First-principles data

- TiNi2Si2 [No. 127], on the lattice of MoNi2Si2: LAK (remark: doubtful) largest local spin magnetic moment μ_spin 0.218 μ_B